| Formula | Space group | System | Theory | Remark | Mean electron mass [electron masses] | experiment |
|---|---|---|---|---|---|---|
| GaTe | R3m | sheet, 4 layers | PBE+D3(BJ) | - | 0.26 | - |
| 2H-SnS2 | P-3m1, trigonal | two-dimensional (2D) nanosheet, 4 layers | r2SCAN+D3(BJ) | - | 0.40 | - |
| trigonal ordered GaTe0.5Se0.5 | P3m1, trigonal | - | PBE+D3 | - | 0.08 | - |
| monoclinic MgGeO3 | C2/m, monoclinic | - | PBE+D3(BJ) | - | 0.35 | - |
| ε-InSe | P-6m2 | - | PBE+D3(BJ) | doubtful: the gap is so narrow that the bands may be inverted | 0.06 | InSe (phase not stated): electron mass = 0.143 m_e |
| tetragonal Cs5KTe2H2 | I4/mmm, tetragonal | - | DFT-PBEsol | - | 0.41 | - |
| Zn2ScGa3O8 | R-3m | - | DFT-PBE | - | 0.25 | - |
| TiGe3As4O2 | P1 | - | DFT-PBE | doubtful | 1.00 | - |
| 4H-CdI2 | - | two-dimensional (2D) nanosheet, 1 layer | r2SCAN+D3(BJ) | - | 0.47 | - |
| AlNbO4 | I-4m2 | - | mBJ | doubtful | 0.69 | - |
| Mg2Zn3CdO6 | Cm | - | DFT (r2SCAN) | - | 0.23 | - |
| monoclinic Mg2Cd6S3Se5 | Cm, monoclinic | - | DFT-PBE | - | 0.11 | - |